First-principles data

We ran r²SCAN + T-matrix and Boltzmann transport on the Ga_Zr defect in monoclinic zirconium(IV) oxide (charge -1, no free-carrier scattering, 1e20 defects/cm³, averaged over directions) (remark: this method missed its lab check on dopants that give free carriers; the defect's scattering is probably a little low; the host's anharmonic force constants fit less well than usual) and found that its reduction in lattice thermal conductivity at 300 K is 13 % and its defect-induced thermal resistivity at 300 K is 14 m K/kW. When interstitial H at the interface between SiO₂ and Si₀.₇₅Ge₀.₂₅(110) strained to the Si lattice (0.6 Å into the Si0.75Ge0.25 from interface 2, bonded to 1 O at charge +1, bonded to 1 Si at charge -1) is calculated with hybrid DFT (HSE06) (remark: one site in one model), the net spin polarization N↑ − N↓ in charge state 0 is 1 μB, the shortest bond length of the H atom, to Si, charge state 0 is 1.497 angstrom, the Q(H) from IAO analysis, charge state 0 is -0.11 e and the max. Hirshfeld spin per atom (Si, q = 0) is 0.41 μB. We ran PBE0-D3(BJ)//ωB97X-D3(BJ) on electron-impact ion-pair formation from gas-phase Ni(CO)₂(N₂) producing Ni(CO)(N₂)⁻ and CO⁺ (remark: not checked against measurements; the double hybrid and the other functionals disagree) and found that its thermochemical reaction threshold ΔE(0 K) is 14.80 eV. We ran ωB97M-V//r²SCAN+rVV10 on the reaction Zn* + 2 F* + SiCl4(g) → Zn vacancy + ZnFCl(g) + SiFCl3(g) at a top Zn atom (originally bonded to 4 F and 1 O) on fluorinated w-ZnO(101̄0) (11.9 F/nm²) (1.34 nm² cell) (remark: r2SCAN+rVV10 missed its lab check on which materials etch; the surface is metastable, as it has a lower form) and found that its overall energy of reaction per atom etched is 1.47 eV. When the Clᵢ–C_Si complex in diamond cubic elemental silicon (charge +1, atom: Si with 1 C at 1.93 Å, 1 Cl at 2.13 Å and 2 Si at 2.38 to 2.45 Å, 1.9 Å from the defect) is calculated with HSE06 ΔSCF on r²SCAN geometries (remark: such values missed their lab check; one k-point can split like atoms by about 0.3 eV; the frozen core may make Si's shifts 10 to 20% too large), the ΔE_B(Si 2p) relative to the perfect crystal is 1.74 eV. When the reaction [C6H5N]H* + SiH2(NEt2)2 → [C6H5N]SiH2(NEt2)* + HNEt2 (SiH2(NEt2)2 = bis(diethylamino)silane) at a full inhibitor layer of aniline (bound by aniline → C6H6N* + ½ H2; 2.6 per nm²) on clean (110) facet of Mo (1.54 nm² cell, gas at 10 Pa) is calculated with transition-state theory on optB88-vdW//r²SCAN+rVV10 (remark: not checked against measurements; with estimated vibrations), the common logarithm of k_des in s⁻¹ for the volatile product at 250 °C is 12.1. When electron-impact ion-pair formation from gas-phase Pt(CO)₂(OH₂) producing Pt(CO)(OH₂)⁻ and CO⁺ is calculated with B2GP-PLYP-D3(BJ)//ωB97X-D3(BJ) (remark: not checked against measurements), the thermochemical reaction threshold ΔE(0 K) is 14.46 eV. When an In atom (bonded to 6 O at 2.12 to 2.41 Å) in a-InZnO (In:Zn = 1:1) (defect-free, quenched sample 3) is calculated with HSE06 on r²SCAN geometries (remark: such values missed their lab check, which had only other elements; a learned potential made the glass), the ¹¹⁵In NMR quadrupolar coupling parameter C_Q is 212 MHz. We ran rev-vdW-DF2//r²SCAN+rVV10 on the reaction [C5H7O2]* + WCl5 → Cl* + [C5H7O2]WCl4 at a full inhibitor layer of acetylacetone (enol) (bound by Hacac + NH2* → C5H7O2* + NH3; 3.4 per nm²), less one molecule per cell, on amorphous Si₃N₄, surface groups: 4.3 NH₂/nm² + 4.3 NH/nm² (1.16 nm² cell) (remark: not checked against measurements; its edge-sharing tetrahedra may be unusually reactive; one patch of a glass that a learned potential made; the slab has a lower form) and found that its transition-state energy referenced to the reactants at infinite separation is 1.80 eV, its activation energy from the adsorbed state is 3.43 eV, its final-state energy with products adsorbed, relative to reactants at infinite separation is -0.16 eV and its ΔE_r for non-interacting reactants going to non-interacting products is -0.99 eV. When an In atom (bonded to 6 O; 3.35 Å from the defect) at an O vacancy holding one H (charge +1; as H on metal; the missing O was bonded to 3 In; nearest metals In at 1.6 Å, In at 2.2 Å, In at 2.4 Å, In at 3.1 Å and In at 3.8 Å) in am-In₂O₃ is calculated with HSE06 on r²SCAN geometries (remark: such values missed their lab check, which had only other elements; a learned potential made the glass; includes a lasting rearrangement of the glass), the ¹¹⁵In NMR quadrupolar coupling parameter C_Q is 245 MHz. We ran scalar-relativistic Hartree-Fock on a single gas-phase pair of neutral Hg and Pb atoms (lowest electronic state found, relative to the separate atoms) (remark: not checked against measurements) and found that its interaction energy ΔE_int at 0.45 Å is 8459.3 eV, its interaction energy ΔE_int at 0.5 Å is 5916.0 eV, its interaction energy ΔE_int at 0.6 Å is 3154.9 eV, its interaction energy ΔE_int at 0.7 Å is 1809.0 eV, its interaction energy ΔE_int at 0.8 Å is 1078.1 eV and its interaction energy ΔE_int at 0.9 Å is 664.6 eV. We ran a collision-limit estimate on r²SCAN-D4//PBE0-D3(BJ) on the gas-phase reaction Fe(dmae)2 → Fe(dmae) + dmae (dmae: 2-dimethylaminoethoxo) (remark: not checked against measurements; the functionals disagree widely; a ground state's spin is unsure) and found that its log10 of an upper bound on the high-pressure rate constant in s⁻¹ at 200 °C is -25.5, its log10 of an upper bound on the high-pressure rate constant in s⁻¹ at 300 °C is -17.4 and its log10 of an upper bound on the high-pressure rate constant in s⁻¹ at 400 °C is -11.6. We ran rev-vdW-DF2//r²SCAN+rVV10 on the removal of one surface atom as SiF(g) on initially bare Si0.5Ge0.5(100), with buckled dimers (p(2×2)), after adsorbing 3.3 F per nm² (1.23 nm² cell) (remark: not checked against measurements; an upper bound; one random arrangement of the alloy) and found that its removal energy at the easiest site found, with any ligands taken from the surface is 4.16 eV. When an In atom (neighbours O at 2.14, 2.16, 2.24, 2.27, 2.32 and 2.35 Å; nearest metal Zn at 3.15 Å; 3.85 Å from the defect) at an O vacancy (charge +1; the missing O was bonded to 1 In and 3 Ga; nearest metals Ga at 2.0 Å, Ga at 2.3 Å, Ga at 2.4 Å, In at 2.5 Å and Ga at 3.7 Å) in am-InGaZnO₄ is calculated with DFT (r2SCAN) (remark: a learned potential made the glass; it may ionize in a larger cell; this form is never the stable one in HSE06), the s-orbital spin population in the atom's PAW sphere is 0.003 electrons, the p spin population ρ_p inside the atom's PAW sphere is 0.000 electrons and the on-site d spin population (PAW sphere) is 0.000 electrons. When B2 YAu (space group Pm-3m) is calculated with PBEsol + Boltzmann transport with electron-phonon scattering (remark: the same calculation in r2SCAN missed its lab check), the resistivity due to electron-phonon scattering at 295 K is 28.2 μΩ·cm and the electron mean free path λ at 295 K, from the ρλ product and the phonon-limited resistivity is 4.16 nm. We ran r²SCAN-D4/SMD//B3LYP-D4 on the aqueous cleavage of the Ge-Sn bond of GeH3-SnH3 (a cluster model of GeSn) by HF2⁻ (3 further explicit waters, etchant at 1 mol/L, direct path with no adduct) (remark: this method missed its lab check; the change with temperature is unreliable) and found that its log10 of the reaction rate per bond in 1/s from the Eyring equation at 80 °C with 1 M etchant is -5.7. When the reaction Ti(CH3C(CH2)CH3)CpCl2* → TiCpCl2* + CH3C(CH2)CH3* on Al-terminated Al3Ti(110) is calculated with rev-vdW-DF2 (remark: this method missed its lab check; the barrier may be far too high, as the path may not begin at the reactant's lowest pose), the forward barrier E_a,fwd, referenced to the adsorbed reactant is 0.50 eV. We ran r²SCAN with HSE06 band edges on the Ga_Y defect in YAG (yttrium aluminium garnet) (space group Ia3̄d) (with the pure elements as reservoirs) (remark: not checked against measurements) and found that its defect formation energy at mid-gap is 6.52 eV and its favoured charge state with the Fermi energy at the middle of the band gap is 0.00 e. When the C_N defect in 2H-aluminium nitride (charge 0, spin 1/2, about Cs symmetry, nucleus: Al with 3 N at 1.89 Å and 1 C at 1.93 Å, 1.93 Å from the atom with the most spin) is calculated with DD-PBE0 on HSE06 geometries, the e²qQ/h of ²⁷Al is -5.06 MHz and the spin density integrated over the atom's Voronoi cell is 0.004 electrons. We ran PBE0-D3(BJ)//ωB97X-D3(BJ) on the gas-phase dissociative electron attachment e⁻ + SbHMe → SbH + CH3⁻ (remark: not checked against measurements) and found that its thermochemical reaction threshold ΔE(0 K) is 2.28 eV. We ran r²SCAN molecular dynamics on the recoil ejection of SO from the surface of monolayer of MoS2, then modified (added O: 0.7 per nm²) (kick along the outward normal to the group SO as a whole, which has 3 S-Mo bonds to the surface and whose S lies 1.47 Å below the highest atom, 1.40 nm² cell at 0 K, one trajectory after a recoil of 4.398 eV) and found that its out-of-plane translational kinetic energy of the SO group at time 14 fs is 2.76 eV, its out-of-plane translational kinetic energy of the SO group at time 34.02 fs is 0.60 eV, its out-of-plane translational kinetic energy of the SO group at time 91.02 fs is 0.15 eV and its out-of-plane translational kinetic energy of the SO group at time 151.01 fs is 0.21 eV. When the gas-phase dissociative ionization e⁻ + SiF2(NHtBu) → SiF(NHtBu)⁺ + F + 2 e⁻ is calculated with B2GP-PLYP-D3(BJ)//ωB97X-D3(BJ) (remark: not checked against measurements), the thermochemical reaction threshold ΔE(0 K) is 13.13 eV. When P42/nmc-phase Hf₀.₅Zr₀.₅O₂ whose cation sites are 6.25% Lu and whose O sites are 1.56% vacant, the vacancies compensating the dopant (clamped to the polar phase's (001) plane at 0% biaxial strain, in its own lowest orientation, one quasi-random Hf15Zr15Lu2O63 cell) is calculated with r²SCAN+rVV10 (remark: not checked against measurements; the tetragonal cell is distorted, and is tetragonal only on average), the direction-averaged optical permittivity is 4.83. We ran rev-vdW-DF2 on the reaction Sc(Me-amd)3(g) → Sc(s) + 3 C2H4(g) + 6 HCN(g) + 9/2 H2(g) (Me-amd: N,N'-dimethylacetamidinate) (remark: this method missed its lab check, putting depositions too far uphill) and found that its reaction energy (electronic) is 16.36 eV, its ΔG_rxn (200 °C, each gas at 1 bar) is 6.12 eV, its ΔG_rxn (300 °C, each gas at 1 bar) is 4.33 eV and its ΔG_rxn (400 °C, each gas at 1 bar) is 2.54 eV.